DFT results

Crystal; Space group; Case; Theory; Remark; Result
K2SrBeI4Br2; Cmc2_1, no. 36; temperature: 300; Boltzmann equation in r2SCAN; -; "r²SCAN-calculated mean κph at 300 K 0.29 W/m·K; minimum over directions of the lattice thermal conductivity κl at 300 K from r2SCAN Boltzmann transport 0.25 W/m·K; lattice thermal conductivity anisotropy ratio κ_max/κ_min at 300 K (BTE, r2SCAN) 1.39; mean phonon Γ/ω at 300 K (r2SCAN BTE) 6.51 %; proportion of κL due to wave-like phonon tunnelling at 300 K (Boltzmann equation, r2SCAN) 38.24 %"
palladium difluoride; Pa-3, no. 205; temperature: 300; Boltzmann equation in r2SCAN; without scattering by spins; "r²SCAN-calculated mean κph at 300 K 10.55 W/m·K; minimum over directions of the lattice thermal conductivity κl at 300 K from r2SCAN Boltzmann transport 10.55 W/m·K; lattice thermal conductivity anisotropy ratio κ_max/κ_min at 300 K (BTE, r2SCAN) 1.00"
RbUSbO6; P41; temperature: 300; Boltzmann equation in r2SCAN; -; "r²SCAN-calculated mean κph at 300 K 0.97 W/m·K; minimum over directions of the lattice thermal conductivity κl at 300 K from r2SCAN Boltzmann transport 0.89 W/m·K; lattice thermal conductivity anisotropy ratio κ_max/κ_min at 300 K (BTE, r2SCAN) 1.27; average frequency-normalised phonon broadening at 300 K at the r2SCAN level 4.7 %; proportion of κL due to wave-like phonon tunnelling at 300 K (Boltzmann equation, r2SCAN) 52.00 %"
MgAl2SiAs4; I-42m, no. 121; temperature: 300; Boltzmann equation in r2SCAN; -; "r²SCAN-calculated mean κph at 300 K 36.8 W/m·K; minimum over directions of the lattice thermal conductivity κl at 300 K from r2SCAN Boltzmann transport 36.58 W/m·K; lattice thermal conductivity anisotropy ratio κ_max/κ_min at 300 K (BTE, r2SCAN) 1.02; mean phonon Γ/ω at 300 K (r2SCAN BTE) 0.42 %; proportion of κL due to wave-like phonon tunnelling at 300 K (Boltzmann equation, r2SCAN) 0.21 %"
ZrAuIn; F-43m, no. 216; temperature: 300; Boltzmann equation in r2SCAN; -; "r²SCAN-calculated mean κph at 300 K 12.73 W/m·K; minimum over directions of the lattice thermal conductivity κl at 300 K from r2SCAN Boltzmann transport 12.73 W/m·K; lattice thermal conductivity anisotropy ratio κ_max/κ_min at 300 K (BTE, r2SCAN) 1.00; mean phonon Γ/ω at 300 K (r2SCAN BTE) 0.50 %; proportion of κL due to wave-like phonon tunnelling at 300 K (Boltzmann equation, r2SCAN) 0.00 %"
spinel magnesium cobaltite; -; temperature: 300; Boltzmann equation in r2SCAN; -; "r²SCAN-calculated mean κph at 300 K 64.2 W/m·K; minimum over directions of the lattice thermal conductivity κl at 300 K from r2SCAN Boltzmann transport 64.18 W/m·K; lattice thermal conductivity anisotropy ratio κ_max/κ_min at 300 K (BTE, r2SCAN) 1.00; mean phonon Γ/ω at 300 K (r2SCAN BTE) 0.39 %; proportion of κL due to wave-like phonon tunnelling at 300 K (Boltzmann equation, r2SCAN) 1.68 %"
GePN3; Cc, no. 9; temperature: 300; Boltzmann equation in r2SCAN; -; "r²SCAN-calculated mean κph at 300 K 51.6 W/m·K; minimum over directions of the lattice thermal conductivity κl at 300 K from r2SCAN Boltzmann transport 43.23 W/m·K; lattice thermal conductivity anisotropy ratio κ_max/κ_min at 300 K (BTE, r2SCAN) 1.38; mean phonon Γ/ω at 300 K (r2SCAN BTE) 0.53 %; proportion of κL due to wave-like phonon tunnelling at 300 K (Boltzmann equation, r2SCAN) 0.18 %"
AcAlO3; Pm-3m; temperature: 300; Boltzmann equation in r2SCAN; -; "r²SCAN-calculated mean κph at 300 K 15.8 W/m·K; minimum over directions of the lattice thermal conductivity κl at 300 K from r2SCAN Boltzmann transport 15.78 W/m·K; lattice thermal conductivity anisotropy ratio κ_max/κ_min at 300 K (BTE, r2SCAN) 1.00; mean phonon Γ/ω at 300 K (r2SCAN BTE) 1.50 %; proportion of κL due to wave-like phonon tunnelling at 300 K (Boltzmann equation, r2SCAN) 3.00 %"